Calculated properties

[LAK ΔSCF on r²SCAN geometries] a-InGaZnO4 model prepared by cooling at 270 K/ps, In atom (with a share of the trapped electrons; neighbours O at 2.16, 2.18, 2.18 and 2.25 Å; nearest metal In at 2.89 Å; 2.48 Å from the defect) at an O vacancy holding one H (charge -1; as H on metal; the missing O was bonded to 1 In and 2 Ga; nearest metals Ga at 1.7 Å, Ga at 1.8 Å, In at 2.5 Å, Ga at 3.4 Å and Zn at 3.4 Å) (remark: not checked against measurements; a learned potential made the glass; metals trap two of the electrons, and in HSE06 such forms are almost never as stable as charge +1; includes a lasting rearrangement of the glass; without the cell's charged background, about 0.2 eV higher per unit of positive charge): In 3d core-level binding energy shift relative to the In average in the defect-free film = 0.28 eV